Computed values

NbAlC (P4/nmm) / revPBE / density of states within about 0.2 eV of the Fermi level 0.451 states/eV per atom
NiCuAl2 (P4/mmm) / PBE+SOC / density of states within about 0.2 eV of the Fermi level 0.232 states/eV per atom / mean Fermi velocity 8.813 10⁵ m/s
L21 HfAu2In / DFT (PBEsol) / density of states within about 0.2 eV of the Fermi level 0.313 states/eV per atom / mean Fermi velocity 7.965 10⁵ m/s / shear modulus (Hill average) 30.41 GPa / Young's modulus (Hill average) 85.40 GPa / elastic constant C11 161.7 GPa / elastic constant C12 142.3 GPa
Ti (P6/mmm), +1% uniaxial strain along [1-100], other dimensions held / DFT (PBE) / density of states within about 0.2 eV of the Fermi level 0.940 states/eV per atom / mean Fermi velocity 2.230 10⁵ m/s